AM05 predicts that Nb2TaVGe2 (Immm) has an electronic density of states near the Fermi level (within about 0.2 eV) of 0.645 states/eV per atom.